Simulation summary

Q: What does PBEsol give for a single S adatom on W(100) (remark: the same calculation in r2SCAN+rVV10 missed its lab check on barriers)?
A: The hopping diffusion barrier in the easiest direction is 0.857 eV and the hopping diffusion barrier in the second easiest direction is 0.908 eV.

Q: What does PBEsol give for one Au atom adsorbed on the Mo(110) slab with an applied equibiaxial tensile strain of 3% (remark: not checked against measurements)?
A: The hopping diffusion barrier in the easiest direction is 0.238 eV.